DFT results

r2SCAN+rVV10 predicts that the reaction O-H* + RuCpEt(CO)2 → O-RuEt(CO)2* + CpH (RuCpEt(CO)2 = dicarbonyl(cyclopentadienyl)(ethyl)ruthenium) at a full inhibitor layer of (dimethylamino)trimethylsilane (bound by SiMe3(NMe2) + H* → SiC3H9* + C2H7N; 2.8 per nm²) on amorphous SiO2 with 4.1 OH/nm² (1.45 nm² cell) (remark: an unconfirmed saddle; one patch of a glass that a learned potential made; the slab has a lower form) has a d(H–C) of the reacting pair at the TS of 1.09 Å, a d(Ru–O) of the reacting pair at the TS of 2.38 Å, a d(O–H) of the reacting pair at the TS of 2.31 Å, a shortest reacting Ru–C distance at the TS (of 5) of 2.49 Å and a longest reacting Ru–C distance at the TS (of 5) of 3.13 Å. transition-state theory on r2SCAN+rVV10 gives the reaction Ru(EtCp)2 → C14H17Ru* + H* (by C-H scission; Ru(EtCp)2 = bis(ethylcyclopentadienyl)ruthenium) at a full inhibitor layer of benzenethiol (bound by PhSH → C6H5* + S* + ½ H2; 1.9 per nm²) on clean Ru(0001) surface (1.57 nm² cell, gas at 10 Pa) (remark: not checked against measurements; an unconfirmed saddle; the inhibitors move aside, over an unknown barrier; with estimated vibrations) a kB T² d ln k/dT for the reaction from the adsorbed state at 250 °C of 3.11 eV, a log10 of the forward prefactor in s⁻¹ at 250 °C, with the adsorbed state as the initial state of 12.8, a log10 of the rate constant from the adsorbed state in s⁻¹ at 250 °C of -17.2, a log10 kr (reverse reaction, kr in s⁻¹) at 250 °C of -3.1 and a base-10 logarithm of the reactive sticking coefficient, 250 °C of -27.7. B2GP-PLYP-D3(BJ)//ωB97X-D3(BJ) predicts that the gas-phase dissociation B(iPr)Cl2 → B(iPr)Cl + Cl (remark: not checked against measurements) has a bond dissociation energy at 0 K of 5.15 eV. DFT-HSE06 gives substitutional Y on the Sc site (Y(Sc)) in ordered Sc0.125Al0.875N [Cm] (an ordered alloy, with the pure elements as reservoirs) (remark: a hybrid suits this metal reservoir poorly; not checked against measurements) a defect formation energy E^f for a mid-gap Fermi level of 1.53 eV, a ground-state defect charge for EF − EV = Eg/2 of 0.00 e, an energy of formation for net charge +1 with the electron chemical potential at the VBM of 1.03 eV and an energy of formation for net charge 0 with the electron chemical potential at the VBM of 1.53 eV. ωB97M-V//ωB97X-D3(BJ) predicts that gaseous In(iPr)2 (name: diisopropylindium) (remark: not checked against measurements) has an ionization energy without geometry relaxation of 6.43 eV, an AIE of 5.58 eV, a vertical electron affinity EA_v of 0.90 eV, an adiabatic electron affinity of 1.37 eV and a vertical detachment energy of the anion of 1.59 eV. PBEsol on r2SCAN+rVV10 geometries predicts that an La_Hf–V_O pair at the 180° domain wall lying in the (100) plane of the polar o-phase (Pca2₁) of Hf0.5Zr0.5O2 (with the tetragonal pattern kept and the polar layers in register, cations ordered in planes that alternate along c, charge +1, defect at (0, 0, 0) and (0.25, -0.25, -0.25) of the non-polar parent's cell, 3-fold O site, one defect per 51 Å² of wall, wall moving with oxygen staying in its cation tetrahedron) (remark: not checked against measurements; depends on the cell's width) has a pristine-wall migration barrier for the same area of wall of 0.294 eV. transition-state theory on ωB97M-V//r2SCAN+rVV10 gives pyridine adsorbed on β-Si3N4(0001) surface terminated with 6.0 OH nm⁻² and 6.0 NH nm⁻² (1.50 nm² cell, gas at 10 Pa) (remark: not checked against measurements; the slab has a lower form) a log10 θeq of the intact molecule at 250 °C, neglecting reactions of -5.5. DFT-r2SCAN predicts that an In atom (bonded to 5 O at 2.05 to 2.22 Å) in amorphous indium gallium zinc oxide with an atomic ratio of In:Ga:Zn = 2:1:3 (defect-free, quenched sample 2) (remark: such values missed their lab check, which had only other elements; a learned potential made the glass) has a quadrupole coupling constant C_Q of ¹¹⁵In of -310 MHz and an electric field gradient asymmetry parameter of 0.79. r2SCAN+rVV10 gives the reaction Si-H* + Ru(chd)(CO)3 → Si-Ru(CO)3(chd·H)* (Ru(chd)(CO)3 = tricarbonyl(1,3-cyclohexadiene)ruthenium) on Si(100)-(2×1), with one H on each dimer atom (1.18 nm² cell) (remark: this method missed its lab check on barriers; the saddle may be that of another motion) an ETS − EIS, with the adsorbed state as initial state (IS) of 1.25 eV and a transition-state energy relative to the separated reactants of 0.77 eV. ωB97M-V//r2SCAN+rVV10 predicts that the reaction Ga(CH3)3(g) + H* → Ga(CH3)2* + CH4(g) (exchange with a surface group; the molecule's C atom bonds to the surface group's H atom, and the rest of the molecule stays on the surface) at a surface P atom on H-covered In0.5Ga0.5P(001)-2×2 (one H on each dimer, 1.28 nm² cell) (remark: not checked against measurements; one random arrangement of the alloy) has an adsorption energy of the reactant before it reacts (negative values mean binding) of -1.00 eV, a reaction energy from separated reactants to separated products of -1.01 eV, a reaction energy ΔE, separated reactants → adsorbed products (before desorption) of -1.25 eV and an energy cost of desorbing the gaseous product from the surface of 0.25 eV. ωB97M-V//ωB97X-D3(BJ) predicts that gaseous Sn(NHMe)3 (name: tris(methylamido)tin) (remark: not checked against measurements) has an adiabatic electron affinity of 2.05 eV. rev-vdW-DF2 predicts that the In_Al defect 4.7 Å below the Al(111) surface has a height of In relative to the top atomic plane of the clean surface of -4.66 Å, an In displacement from the ideal lattice site of 0.04 Å, a closest indium–aluminum contact distance of 2.91 Å, a Bader charge on In of -0.61 e and a maximum host-atom displacement of 0.14 Å. RPBE predicts that a single Co adatom on one layer of pseudomorphic Pd on Mo(110) (remark: the same calculation in r2SCAN+rVV10 missed its lab check on metal adatoms; the added element's arrangement is assumed) has an adsorption energy relative to the free atom (negative = bound) of -2.463 eV. a collision-limit estimate on PBE0-D3(BJ) predicts that the gas-phase reaction WPhCl5 → WCl5 + Ph (remark: not checked against measurements; spin-orbit coupling is treated only roughly) has a log10 of the upper-bound first-order rate constant (s⁻¹) in the high-pressure limit at 200 °C of 4.3, a log10 of the upper-bound first-order rate constant (s⁻¹) in the high-pressure limit at 300 °C of 6.9 and a log10 of the upper-bound first-order rate constant (s⁻¹) in the high-pressure limit at 400 °C of 8.7. LAK on r2SCAN geometries predicts that an H atom (of a hydroxyl; nearest O at 0.979 and 1.86 Å; its O has Ga at 1.95 Å (which has 4 O), Zn at 2.02 Å (4 O), Zn at 2.25 Å (5 O)) at interstitial H (charge -1; as a hydroxyl; nearest metals Ga at 2.3 Å, Zn at 2.5 Å, Zn at 2.5 Å, Zn at 2.5 Å and Ga at 2.6 Å) in amorphous indium gallium zinc oxide with an atomic ratio of In:Ga:Zn = 4:2:3 (remark: such values missed their lab check, which had only other elements; a learned potential made the glass; it may ionize in a larger cell; metals trap two of the electrons, and in HSE06 such forms are almost never as stable as charge +1) has a C_Q(²H) of 0.250 MHz and an electric field gradient asymmetry parameter of 0.03. ωB97M-V//ωB97X-D3(BJ) predicts that gaseous TiCl4 (name: titanium tetrachloride) (remark: not checked against measurements) has an AIE of 11.32 eV and a vertical electron affinity EA_v of 2.50 eV. r2SCAN + a Boltzmann size-effect model predicts that η2-CuAl [C2/m] (averaged over orientations, single crystal with fully diffuse surfaces) (remark: not checked against measurements; its bulk resistivity comes from a calculation that missed its lab check) has a line resistivity at 295 K (5 nm CD, aspect ratio 1) of 30.3 μΩ-cm, a line resistivity at 295 K (10 nm CD, aspect ratio 1) of 17.6 μΩ-cm, a line resistivity at 295 K (20 nm CD, aspect ratio 1) of 11.1 μΩ-cm and a line resistivity at 295 K (50 nm CD, aspect ratio 1) of 7.21 μΩ-cm. DFT-r2SCAN gives a Zn atom (bonded to 4 O; 3.63 Å from the defect) at an O vacancy (charge 0; the missing O was bonded to 1 In, 1 Ga and 2 Zn; nearest metals Ga at 1.8 Å, Zn at 1.9 Å, Zn at 2.4 Å, In at 2.5 Å and In at 3.4 Å) in amorphous indium gallium zinc oxide with an atomic ratio of In:Ga:Zn = 3:1:2 (remark: not checked against measurements; a learned potential made the glass; with the core hole its sign may differ) an initial-state contribution to the Zn 1s binding energy shift from the average over Zn atoms in the defect-free film of -0.43 eV and a defect-induced initial-state shift in the Zn 1s binding energy of the same atom of 0.10 eV. HSE06 (relaxed in HSE06) predicts that F on O's site in amorphous In-Ga-Zn oxide (In:Ga:Zn = 2:3:1) (at an O site originally bonded to In at 2.05 Å, In at 2.08 Å, In at 2.11 Å) (remark: a learned potential made the glass; not checked against measurements; one site in one model; the ion has left its site, so it's more like an interstitial near a neutral vacancy; the glass itself moved as HSE06 relaxed it) has a (-/+) CTL below the CBM of -0.82 eV. DFT-r2SCAN gives an O atom (bonded to 2 In and 1 Ga at 1.86 to 2.18 Å) in amorphous In-Ga oxide (In:Ga = 1:1) (defect-free, quenched sample 3) (remark: such values missed their lab check; a learned potential made the glass) a C_Q(¹⁷O) of 6.00 MHz and an electric field gradient asymmetry parameter of 0.42. HSE06//r2SCAN+rVV10 gives F-adsorbed InP(110) (θ = 1.4 F/nm², initially adsorbate-free surface) (1.47 nm² cell) (remark: r2SCAN+rVV10 missed its lab check on level shifts) a highest occupied energy level in the top half of the slab with respect to vacuum of -6.02 eV and a LUMO energy of the top half of the slab with respect to the vacuum level of -4.18 eV. DFT-HSE06 predicts that interstitial Mg in GaAl7N8 [Cm] (an ordered alloy) (remark: this charge state isn't settled) has a shortest Mg–N bond length, q = -1 of 1.98 Å and a shortest Mg–N bond length, q = -2 of 2.05 Å. DFT (LDA) gives wurtzite-type AlN with magnesium substituted on 16.7% and hafnium on 16.7% of the cation sites ((0001) film at -1% biaxial strain, one quasi-random Al32Mg8Hf8N48 cell, single domain) (remark: the same calculation in r2SCAN+rVV10 missed its lab check) a piezoelectric strain coefficient d33,f of a clamped thin film, normal to the film plane of 9.17 pm/V. ωB97M-V gives the gas-phase reaction Zr(NMe2)3(StBu) → Zr(NMe2)3(SH) + Me2C=CH2 (remark: not checked against measurements) an enthalpy of activation, ΔH‡, at T = 298 K for one step of 226.0 kJ mol⁻¹, a one-step Gibbs energy of the transition state relative to the reactants at 298 K and 1 bar of 220 kJ mol⁻¹, a one-step Gibbs energy of the transition state relative to the reactants at 500 K and 1 bar of 217 kJ mol⁻¹, a one-step Gibbs energy of the transition state relative to the reactants at 700 K and 1 bar of 214 kJ mol⁻¹ and an entropy of activation at 298 K and 1 bar (one step) of 20 J/(mol K).